Compound  Space group  Case  Theory  Remark  Harmonic mean of the directional hole effective masses [m_0]
β-cristobalite silicon(IV) oxide  Fd-3m, no. 227  +3.6% uniaxial deformation along [001]  DFT (r2SCAN)  doubtful  1.380